Formula  Space group  Method  Remark  ΔEf [eV/atom]
Ge2Ga2Te5  P-3m1  LDA  doubtful: it includes the strain energy of another functional's geometry  -0.13